With DFT-r2SCAN, we obtain for the (001) surface of IrSiSe in P21/c (ending in Se over Si, from the bulk band edges) a valence band maximum below the vacuum level of 5.5 eV.